DFT results

NbVReMoB$_4$ [#38], periodic 2/2 multilayer by r2SCAN meta-GGA -> mean distance from Re to its 7 nearest neighbours 2.346 Å